Simulation summary

1. Fe3O3(OH)3·H2O (P21, #4), transition: Néel: HSE06 fit to orders MFA antiferromagnetic ordering temperature T_N by total-energy mapping with the HSE06 hybrid functional 652 K, Curie-Weiss temperature from HSE06 energy mapping -696 K, spin-wave bandwidth (HSE06, total-energy mapping) 76 meV, magnon speed from a fit to HSE06 energies of magnetic configurations 21.3 km s⁻¹
2. Re3La2O9 (P-3c1, #165), transition: Néel: HSE06 fit to orders MFA antiferromagnetic ordering temperature T_N by total-energy mapping with the HSE06 hybrid functional 1761 K, Curie-Weiss temperature from HSE06 energy mapping -2005 K, spin-wave bandwidth (HSE06, total-energy mapping) 335 meV, magnon speed from a fit to HSE06 energies of magnetic configurations 74.1 km s⁻¹
3. PtNi2O4 (Cmmm, #65), transition: Néel: HSE06 fit to orders MFA antiferromagnetic ordering temperature T_N by total-energy mapping with the HSE06 hybrid functional 309 K, Curie-Weiss temperature from HSE06 energy mapping -324 K, spin-wave bandwidth (HSE06, total-energy mapping) 87 meV, magnon speed from a fit to HSE06 energies of magnetic configurations 31.1 km s⁻¹
4. Ga2IrO6 (P321), transition: Néel: HSE06 fit to orders MFA antiferromagnetic ordering temperature T_N by total-energy mapping with the HSE06 hybrid functional 169 K, Curie-Weiss temperature from HSE06 energy mapping -127 K, spin-wave bandwidth (HSE06, total-energy mapping) 30 meV, magnon speed from a fit to HSE06 energies of magnetic configurations 5.5 km s⁻¹
5. MnLi3O2F2 (Cc, #9), transition: Néel: HSE06 fit to orders MFA antiferromagnetic ordering temperature T_N by total-energy mapping with the HSE06 hybrid functional 256 K, Curie-Weiss temperature from HSE06 energy mapping 78 K, spin-wave bandwidth (HSE06, total-energy mapping) 54 meV, magnon speed from a fit to HSE06 energies of magnetic configurations 7.5 km s⁻¹
6. TlCuF6 (Fm-3m), transition: Néel: HSE06 fit to orders MFA antiferromagnetic ordering temperature T_N by total-energy mapping with the HSE06 hybrid functional 87 K, Curie-Weiss temperature from HSE06 energy mapping -235 K, spin-wave bandwidth (HSE06, total-energy mapping) 43 meV, magnon speed from a fit to HSE06 energies of magnetic configurations 26.1 km s⁻¹
7. Fe2TiO5 (C2), transition: Néel: HSE06 fit to orders MFA antiferromagnetic ordering temperature T_N by total-energy mapping with the HSE06 hybrid functional 680 K, Curie-Weiss temperature from HSE06 energy mapping -726 K, spin-wave bandwidth (HSE06, total-energy mapping) 78 meV, magnon speed from a fit to HSE06 energies of magnetic configurations 19.8 km s⁻¹
8. V2SrO5 (C2/c, #15), transition: Néel: HSE06 fit to orders MFA antiferromagnetic ordering temperature T_N by total-energy mapping with the HSE06 hybrid functional 171 K, Curie-Weiss temperature from HSE06 energy mapping 152 K
9. VO (Cmcm, #63), transition: Néel: HSE06 fit to orders MFA antiferromagnetic ordering temperature T_N by total-energy mapping with the HSE06 hybrid functional 1646 K, Curie-Weiss temperature from HSE06 energy mapping -2681 K, spin-wave bandwidth (HSE06, total-energy mapping) 344 meV, magnon speed from a fit to HSE06 energies of magnetic configurations 86.4 km s⁻¹
10. Fe2GeO5 (Pmc21), transition: Néel: HSE06 fit to orders MFA antiferromagnetic ordering temperature T_N by total-energy mapping with the HSE06 hybrid functional 1114 K, Curie-Weiss temperature from HSE06 energy mapping -1339 K
11. CrTeI (P21/m, #11), transition: Néel: HSE06 fit to orders MFA antiferromagnetic ordering temperature T_N by total-energy mapping with the HSE06 hybrid functional 538 K, Curie-Weiss temperature from HSE06 energy mapping 505 K, spin-wave bandwidth (HSE06, total-energy mapping) 145 meV, magnon speed from a fit to HSE06 energies of magnetic configurations 5.2 km s⁻¹
12. BaFe2O3 (I41/amd), transition: Néel: HSE06 fit to orders MFA antiferromagnetic ordering temperature T_N by total-energy mapping with the HSE06 hybrid functional 275 K, Curie-Weiss temperature from HSE06 energy mapping -189 K, spin-wave bandwidth (HSE06, total-energy mapping) 46 meV, magnon speed from a fit to HSE06 energies of magnetic configurations 12.2 km s⁻¹
13. W2O5 (Cmcm, #63), transition: Néel: HSE06 fit to orders MFA antiferromagnetic ordering temperature T_N by total-energy mapping with the HSE06 hybrid functional 623 K, Curie-Weiss temperature from HSE06 energy mapping -511 K, spin-wave bandwidth (HSE06, total-energy mapping) 195 meV, magnon speed from a fit to HSE06 energies of magnetic configurations 57.9 km s⁻¹
14. Fe3O2F5 (P21/c), transition: Néel: HSE06 fit to orders MFA antiferromagnetic ordering temperature T_N by total-energy mapping with the HSE06 hybrid functional 660 K, Curie-Weiss temperature from HSE06 energy mapping -807 K, spin-wave bandwidth (HSE06, total-energy mapping) 83 meV, magnon speed from a fit to HSE06 energies of magnetic configurations 12.4 km s⁻¹
15. VHfO3 (R3c, #161), transition: Néel: HSE06 fit to orders MFA antiferromagnetic ordering temperature T_N by total-energy mapping with the HSE06 hybrid functional 126 K, Curie-Weiss temperature from HSE06 energy mapping -162 K, spin-wave bandwidth (HSE06, total-energy mapping) 22 meV, magnon speed from a fit to HSE06 energies of magnetic configurations 8.0 km s⁻¹
16. MnSiO3 (R-3, #148), transition: Néel: HSE06 fit to orders MFA antiferromagnetic ordering temperature T_N by total-energy mapping with the HSE06 hybrid functional 316 K, Curie-Weiss temperature from HSE06 energy mapping -343 K, spin-wave bandwidth (HSE06, total-energy mapping) 32 meV, magnon speed from a fit to HSE06 energies of magnetic configurations 10.0 km s⁻¹; vs measured: MnSiO3 (triclinic, P-1): Curie-Weiss temperature = -45 K
17. Mn4SrRb2P4 (I4/mmm, #139), transition: Néel: HSE06 fit to orders MFA antiferromagnetic ordering temperature T_N by total-energy mapping with the HSE06 hybrid functional 1385 K, Curie-Weiss temperature from HSE06 energy mapping -2514 K, spin-wave bandwidth (HSE06, total-energy mapping) 151 meV, magnon speed from a fit to HSE06 energies of magnetic configurations 43.0 km s⁻¹
18. MnV4O5 (C2/m), transition: Néel: HSE06 fit to orders MFA antiferromagnetic ordering temperature T_N by total-energy mapping with the HSE06 hybrid functional 963 K, Curie-Weiss temperature from HSE06 energy mapping -1572 K, spin-wave bandwidth (HSE06, total-energy mapping) 205 meV, magnon speed from a fit to HSE06 energies of magnetic configurations 32.2 km s⁻¹
19. Mg2VO3 (Pmma), transition: Néel: HSE06 fit to orders MFA antiferromagnetic ordering temperature T_N by total-energy mapping with the HSE06 hybrid functional 1439 K, Curie-Weiss temperature from HSE06 energy mapping -1473 K
20. V4MgO5 (I4/m, #87), transition: Néel: HSE06 fit to orders MFA antiferromagnetic ordering temperature T_N by total-energy mapping with the HSE06 hybrid functional 684 K, Curie-Weiss temperature from HSE06 energy mapping -1959 K
21. FeO2 (P42/mnm, #136), transition: Néel: HSE06 fit to orders MFA antiferromagnetic ordering temperature T_N by total-energy mapping with the HSE06 hybrid functional 604 K, Curie-Weiss temperature from HSE06 energy mapping -502 K, spin-wave bandwidth (HSE06, total-energy mapping) 79 meV, magnon speed from a fit to HSE06 energies of magnetic configurations 31.2 km s⁻¹
22. Tc3Sr2BaO9 (I4/mmm, #139), transition: Néel: HSE06 fit to orders MFA antiferromagnetic ordering temperature T_N by total-energy mapping with the HSE06 hybrid functional 1319 K, Curie-Weiss temperature from HSE06 energy mapping -1848 K, spin-wave bandwidth (HSE06, total-energy mapping) 244 meV, magnon speed from a fit to HSE06 energies of magnetic configurations 84.7 km s⁻¹
23. CoO (P42/mmc, #131), transition: Néel: HSE06 fit to orders MFA antiferromagnetic ordering temperature T_N by total-energy mapping with the HSE06 hybrid functional 259 K, Curie-Weiss temperature from HSE06 energy mapping -280 K, spin-wave bandwidth (HSE06, total-energy mapping) 63 meV, magnon speed from a fit to HSE06 energies of magnetic configurations 12.6 km s⁻¹; vs measured: CoO (MgO type, Fm-3m): Curie-Weiss temperature = -330 K